Q: What does r2SCAN give for an In atom (bonded to 5 O; 3.57 Å from the defect) at an O vacancy holding one H (charge -1; as H on metal; the missing O was bonded to 1 In, 1 Ga and 1 Zn; nearest metals Zn at 1.6 Å, Ga at 2.1 Å, In at 2.7 Å, In at 3.6 Å and In at 3.7 Å) in underdense amorphous InGaZnO<sub>4</sub> of density 5.24 g/cm³ (remark: such values missed their lab check, which had only other elements; a learned potential made the glass; metals trap two of the electrons, and in HSE06 such forms are almost never as stable as charge +1; includes a lasting rearrangement of the glass; the sign means little, as η is near 1)?
A: The C_Q (e²qQ/h) of ¹¹⁵In is -156 MHz and the EFG asymmetry parameter η is 0.94.